Computed values

[HSE] ScAg2GaS4 [C2], I-4 order: calculated band-gap energy = 2.98 eV
[HISS] Na2VS2F [No. 12] (remark: doubtful): calculated band-gap energy = 2.48 eV